First-principles data

With r2SCAN, we obtain for the (110) surface of Cs2NbBr2I4 (C2/m) (20.4 Å film) a mean distance to the nearest neighbour of 2.942 Å, a distance between the film's outermost nuclei of 18.82 Å and a shortest distance between two atoms of 2.531 Å.
With PBEsol, we obtain for In3Ga2P2As3 (Cm) a theoretical band gap of 0.0 eV.